- bare Si(100), with buckled dimers (p(2×2)), one impact of a neutral 50 eV Ar atom, incident along the normal, aimed at a point 0.1 Å from the middle of the widest gap between the top atoms, on a line that passes 2.00 Å from Si 1.4 Å below the top and 0.10 Å from Si 2.7 Å below the top, slab at 0 K, depths below the host's highest atom, negative above it: r2SCAN molecular dynamics (remark: one trajectory, not a mean) kinetic energy of the slab (at 651.4 fs) 2.11 eV
- bare W(100), one impact of a neutral 15 eV He atom, incident along the normal, on a line that passes 1.16 Å from W at the top and 1.63 Å from W at the top, slab at 0 K, depths below the host's highest atom, negative above it: r2SCAN molecular dynamics (remark: one trajectory, not a mean) kinetic energy of the slab (at 18.7 fs) 0.92 eV, kinetic energy of the slab (at 23.7 fs) 1.72 eV, kinetic energy of the slab (at 26.7 fs) 2.54 eV, kinetic energy of the slab (at 30.2 fs) 3.62 eV, kinetic energy of the slab (at 43 fs) 4.31 eV, kinetic energy of the slab (at 52.6 fs) 3.67 eV
- bare Pt(111), one impact of a neutral 6.8 eV Xe atom, incident at 45° from the normal, on a line that passes 1.84 Å from Pt at the top and 1.91 Å from Pt at the top, slab at 0 K, depths below the host's highest atom, negative above it: r2SCAN molecular dynamics (remark: one trajectory, not a mean) kinetic energy of the slab (at 1.3 fs) 0.00 eV, kinetic energy of the slab (at 24 fs) 0.00 eV, kinetic energy of the slab (at 44.4 fs) 0.00 eV, kinetic energy of the slab (at 64.9 fs) 0.00 eV, kinetic energy of the slab (at 85.7 fs) 0.01 eV, kinetic energy of the slab (at 108.1 fs) 0.19 eV